First-principles data

Formula, Symmetry, Case, Method, Remark, Result, experimental value
AgCuHgI4, P222, "Sb_{Hg}, on 1 of 4 sublattice sites", GGA-PBE, -, cell parameter a 6.358 angstrom; b 6.615 angstrom; unit-cell edge length c 6.419 angstrom; mean distance between the dopant and its 4 nearest neighbours 2.999 angstrom; volume change per atom 3.220 %, -
SrZrPd2Sb2, R3m, -, GGA-PBEsol, -, elastic stiffness coefficient c33 83.59 GPa; elastic stiffness coefficient c44 37.51 GPa; νH 0.284, -
Al4CoRu(11-20) surface, R-3m, 8.1 Å thick film, MS2, -, average DOS within approximately ±0.2 eV of the Fermi level 0.603 states/eV per atom, -
AlAs2Ga, -, "(11-20) surface slab, t_film ≈ 10 Å, surface ∥ parent {110}_cubic", r2SCAN+D3(BJ), -, computed band gap Eg 1.1 eV, -
STe2Zn3, I-4m2, -, Stillinger-Weber (force field), -, elastic stiffness coefficient c44 32.10 GPa; νH 0.331; longitudinal sound speed in the polycrystalline material 4.691 km/s; polycrystalline transverse sound velocity 2.359 km/s; Debye temperature from elastic wave velocities 267.6 K, -
corundum-type In2O3, R-3c, "(0001) surface, 7.2 Å film", DFT-LDA, -, computed band gap Eg 1.6 eV, "bulk In2O3 (corundum type, R-3c): band gap = 3.0 eV (approximate)"
CaCl2 (calcium dichloride), Fm-3m, "(110) face, 4.7 Å thick film", GGA-PBEsol, -, computed Eg^dir 4.772 eV, "bulk CaCl2 (Pnnm): band gap = 10.5 eV (single crystal, XPS and quantum yield)"
CuPt-type GaInP2(11-20) surface, -, 8.1 Å thick film, PW91, -, VBM depth below vacuum 5.2 eV, -
Mg2SeS, Cm, -, PET-MAD-S 1.6 (machine-learned potential), -, bulk elastic modulus 52 GPa, -
Al3As3GaP, R3m, "In_{Ga}, on 1 of 4 sublattice sites", HSE06@PBE, -, computed maximum gap around the Fermi energy 1.917 eV; computed ε(lowest unoccupied) − ε(highest occupied) 1.917 eV, -
NaLiNb2O6, R3, -, r²SCAN, -, total (electronic + ionic) dielectric constant 34, -
CaMg14Nb, P-6m2, "neutral Ca_{i}, pure-element reservoirs, 48-atom supercell", PET-MAD-S 1.6 (machine-learned potential), -, E_form 1.1 eV, -
Pt2GeSi, Pmn21, "(100) surface, 7.3 Å film", GGA-PBE, -, average DOS within approximately ±0.2 eV of the Fermi level 0.406 states/eV per atom, -
MoN2Ta, P-3m1, "C_{N}, doped with 5.56% carbon", GGA-PBE, -, average DOS within approximately ±0.4 eV of the Fermi level 0.374 states/eV per atom, -
anatase-type iridium(IV) oxide(110) surface, -, 5.5 Å thick film, SevenNet-l3i5 (machine-learned potential), -, surface energy 1.1 J m-2, -
AsI3 (arsenous iodide), P-31m, "two-dimensional structure, thickness of 2 layers", HSE06+D3(BJ), -, computed band gap Eg 2.7 eV, "bulk AsI3 (R-3): band gap = 2.31 eV (90 K, indirect, optical absorption)"
Ag3Co, Pm-3m, -, GGA-PBE, not the ground state, spin polarisation of the electronic states near the Fermi level -67.49 %; polycrystalline shear modulus in the Voigt-Reuss-Hill approximation 31.77 GPa; polycrystalline Young's modulus (Hill) 85.96 GPa; highest phonon frequency at q = 0 for the cell used in the calculation 178.1 cm^-1; max. atomic spin moment ms 1.828 μ_B; mixing energy relative to Ag and Co in the Fm-3m structure 359.0 meV per atom, -
AuIn2Sn2, C2/m, "(001) surface, 19.1 Å film", WC, -, E_vac − EF 4.0 eV, -
Ag4CsI6Rb, Amm2, "Te_{I} (site 4 of 4), doped with 8.33% tellurium", GGA-PBEsol, -, computed maximum gap around the Fermi energy 1.356 eV; computed ε(lowest unoccupied) − ε(highest occupied) 0.270 eV, -
BaTa2O6 (barium metatantalate), Pbam, "(100) face, 6.1 Å thick film", HSE06@PBE, -, computed Eg^dir 5.317 eV, "bulk BaTa2O6 (tetragonal, P4/mbm): band gap = 3.8 eV"
Ge3SiSn2, Cm, -, PBE+D3(BJ), doubtful: it includes the strain energy of another functional's geometry, enthalpy of formation 0.1 eV per atom, -
Ge4Si3Sn, Amm2, "Bi_{Ge} (next to 4 Si), biaxially strained by -2.4% in the (010) plane ({110} in cubic notation), 6.25% replaced by bismuth", GGA-PBE, -, computed ε(lowest unoccupied) − ε(highest occupied) 0.000 eV, -
IrSi2Ti(100) surface, Pmn21, 5.9 Å thick film, r²SCAN, -, E_vac − EF 4.7 eV, -
HfO8Zr3, Pmm2, "neutral Va_{Zr} (site 2 of 2), pure-element reservoirs, 24-atom supercell", GGA-PBE, -, E_form 15.9 eV, -